Computed values

According to HSE, KBaSb [Pnma, #62] has a calculated least direct gap of 1.46 eV.
According to r2SCAN+rVV10, norsethite BaMg(CO3)2 [R-3m, #166] has a net moment of 0.00 μB/atom.